DFT results

Compound, Space group, System, Method, Remark, Result, experiment
(110)-oriented zinc-blende ZnSe surface, -, d_slab = 6.0 Å, DFT (PBEsol), -, surface energy γ 0.44 J m⁻², "surface energy 0.6 J/m² ((110) face, fracture energy, fracture experiments)"
NbO₂, -, "neutral vacancy on the oxygen sublattice (V_O) in a sheet, biaxially strained in plane by +1%, supercell of 36 atoms, niobium-rich", DFT (PBEsol), doubtful: it includes the strain energy of another functional's geometry, formation energy -0.46 eV, -
(11-20)-oriented InGaP₂ surface, #156, d_slab = 4.0 Å, MACE-MPA-0+D3(BJ) (machine-learned potential), -, surface energy γ 0.71 J m⁻², -
LuAuSn, -, "(110) surface slab, approx. thickness 7 Å, Li instead of the outermost Au", DFT-LDA, -, WF 3.23 eV, -
(110)-oriented TaRe₂ surface, #139, d_slab = 11.1 Å, DFT (PBEsol), -, surface energy γ 3.02 J m⁻², -
ferruccite (NaBF4), Cmcm, "(001) surface, 3.5 Å film", HSE06@PBE, -, theoretical bandgap 9.64 eV, -
Bi₂Sb₂S₃Te₃, -, "bromine-on-sulfur substitution (Br_S) (next to 3 Sb) in a sheet, on 1 of 6 sublattice sites", PBE+D3(BJ), doubtful, total spin magnetic moment of the cell 0.000 Bohr magnetons; largest atomic spin magnetic moment 0.000 Bohr magnetons, -
Nb₃Mo₄, #12, -, PBE+rVV10L, doubtful: it includes the strain energy of another functional's geometry, ΔEf -0.10 eV per atom, -